Calculated properties

Formula & Space group & Case & Method & Remark & Result \\
\hline
hexagonal Sc2GeTe & No. 194 & P at the Ge position, substitution level 1/8 & r2SCAN meta-GGA & - & a-axis length 4.011 Å; c lattice constant 13.37 Å; average distance from the dopant site to its 6 nearest neighbors 2.707 Å; relative change in volume per atom -0.853 % \\
rhombohedral In2Au2Ni3 & No. 166 & (0001) facet, slab thickness = 20.0 Å & DFT-LDA & doubtful: it includes the strain energy of another functional's geometry & surface energy 1.41 J m⁻² \\
Zr2Zn3 & Fdd2 & (100) surface, 9.3 Å film & r2SCAN meta-GGA & - & workfunction 3.76 eV \\
Cd2SSe & P-4m2 & neutral S-on-Se antisite, 32-atom cell & HSE06 hybrid DFT & - & calculated maximum bandgap in the neighbourhood of the Fermi energy 1.716 eV; calculated energy separation between the highest filled and lowest empty states 1.716 eV \\
Sc3SiS2 & C2/m & Ti substituting for Sc (site 1 of 2), 1 in 15 & OFR2 & doubtful: it includes the strain energy of another functional's geometry & substitutional energy 1.32 eV \\
BaAlInPo4 & I222 & - & DFT-LDA & - & calculated band gap Eg 0.57 eV \\
hexagonal Cu6TaTi2 & No. 191 & - & EAM (force field) & - & average volume per atom 13.9 Å3/atom \\
beta-ZrSi & Cmcm & - & HSE06 hybrid DFT & - & density of electronic states g(E) within roughly 0.4 eV on either side of the Fermi level 0.261 states/eV per atom \\
SrAg5Se4 & Immm & neutral Se vacancy (4-fold site), 30-atom cell & DFT (PBEsol) & - & density of electronic states g(E) within roughly 0.4 eV on either side of the Fermi level 0.280 states/eV per atom \\
monoclinic TeSO4 & No. 9 & N at the O position (site 2 of 4), substitution level 1/16 & MS0 & - & calculated energy separation between the highest filled and lowest empty states 1.393 eV \\
Ni5Al3 & Cmmm & - & DFT-LDA & - & average volume per atom 11.0 Å3/atom \\
monoclinic Be8PO7 & No. 8 & dopants on mutually distant sites & r2SCAN0 & doubtful: the moment doesn't fit the electron count, so bands are partly filled on this k-mesh & calculated maximum bandgap in the neighbourhood of the Fermi energy 4.259 eV; calculated energy separation between the highest filled and lowest empty states 0.000 eV; net spin magnetisation per cell 1 Bohr magnetons; largest on-site spin moment 0.182 Bohr magnetons \\
δ-Mn2GeO4 & - & - & HSE06 hybrid DFT & not the ground state & largest on-site spin moment 4.404 Bohr magnetons \\
tetragonal ZnPt2LaSi & No. 129 & neutral missing La atom, supercell size: 30 atoms, reference: pure elements & r2SCAN meta-GGA & - & E_f 4.07 eV \\
tetragonal Pt9MnZr2 & No. 123 & neutral N interstitial defect, supercell size: 24 atoms, reference: pure elements & r2SCAN meta-GGA & - & E_f 2.77 eV \\
tetragonal Ti2Ge & No. 129 & (100) facet, slab thickness = 11.0 Å & r2SCAN meta-GGA & - & nearest-neighbor distance averaged over all atoms 2.618 Å; film thickness (nucleus to nucleus) 9.480 Å; minimum distance between any two atoms 2.542 Å \\